Q: What does r2SCAN+D3(BJ) give for AuTeI (P2$_1$/c, #14) (remark: doubtful)?
A: The hole mass (harmonic mean over directions) is 1.518 m_e.

Task: estimate the GFN1-xTB (tight binding) result for 8H-SiC.
Answer: hole mass (harmonic mean over directions) 0.891 m_e
In experiments on SiC (α, P63mc), the hole mass is 1 m_e (weighted average).

Task: estimate the GGA-PBEsol result for ordered AlP$_{0.25}$As$_{0.25}$Sb$_{0.5}$ (Cm, #8) (+2% biaxial strain in the (100) plane, other dimensions held) (remark: doubtful: the gap is so narrow that the bands may be inverted).
Answer: hole mass (harmonic mean over directions) 0.187 m_e

Q: What does r²SCAN give for Be$_2$ZnF$_6$ (C222, #21) (+1.6% biaxial strain in the (001) plane)?
A: The hole mass (harmonic mean over directions) is 4.047 m_e, the energy relative to the unstrained cell is 0.749 meV/atom and the mean in-plane stress, positive in tension is 0.655 GPa.

Task: estimate the GGA-PBE result for AuAsP$_2$Se$_7$ (C2, #5).
Answer: hole mass (harmonic mean over directions) 0.868 m_e

Q: What does PBEsol+D3 give for matlockite-type BaFI (P4/nmm) (remark: doubtful)?
A: The hole mass (harmonic mean over directions) is 0.825 m_e.

Task: estimate the r²SCAN result for Sr$_3$ZrTi$_2$O$_9$ (P4/mmm, #123) (+2% biaxial strain in the (110) plane) (remark: doubtful).
Answer: hole mass (harmonic mean over directions) 1.724 m_e

Task: estimate the GGA-PBEsol result for Mg2AlNbS6 (R3) (remark: doubtful).
Answer: hole mass (harmonic mean over directions) 0.534 m_e